Formula & Space group & Case & Theory & Remark & Result \\
\hline
SiO2 (amorphous, dried, strained exposed Si, 1.4 free OH/nm²) & - & SiCl4 adsorbed, 1.45 nm² cell & transition-state theory on rev-vdW-DF2//r²SCAN+rVV10 & not checked against measurements; one patch of a glass that a learned potential made; the slab has a lower form & Arrhenius activation energy of molecular desorption (250 °C) 0.37 eV; log10 of the rate constant of molecular desorption in s⁻¹ (150 °C) 11.4; log10 of the rate constant of molecular desorption in s⁻¹ (250 °C) 12.3; log10 of the rate constant of molecular desorption in s⁻¹ (350 °C) 12.9 \\
Ru & P63/mmc & interstitial C & RPBE & not checked against measurements & formation energy relative to that of C's most stable site 0.00 eV \\